DFT results

Crystal & System & Functional & Remark & Core-level Hf 4f7/2 binding energy (from the vacuum level of the adsorbate-free surface, calibrated to one measured line) [eV] \\
\hline
a-HfO$_2$ (6.7 OH/nm²) & surface Hf atom (bonded to 6 O, and to N of the adsorbate; 3.2 Å below the adsorbate-free surface's top heavy atom) beside intact adsorbed NEt3, coverage 0.84 per nm² & r²SCAN ΔSCF on r²SCAN+rVV10 geometries & its lab check passed, but had no case like this; one small patch, and a learned potential made the glass; its calibration, in a metal, may not carry over; less sure for a transition metal in a compound & 20.79 \\